DFT results

Q: What does HSE06 ΔSCF on r2SCAN+rVV10 geometries give for a C atom (bonded to 3 H and C) of intact adsorbed EtOH on OH-terminated α-Al$_2$O$_3$(0001) with terminal and bridging OH densities of 5.1 and 5.1 nm⁻², respectively (coverage 0.73 per nm²) (remark: a bond of the surface opens)?
A: The C 1s binding energy (referenced to the vacuum level of the adsorbate-free surface, calibrated to one measured line) is 291.42 eV.

Q: What does r2SCAN ΔSCF on r2SCAN+rVV10 geometries give for a C atom (bonded to 3 H and O) of intact adsorbed MeOH on non-crystalline Si$_3$N$_4$ with 4.3 F and 4.3 NH terminations per nm² (coverage 0.86 per nm²) (remark: its lab check passed, but had no case like this; one small patch, and a learned potential made the glass; the surface is metastable, as it has a lower form)?
A: The C 1s binding energy (referenced to the vacuum level of the adsorbate-free surface, calibrated to one measured line) is 292.19 eV.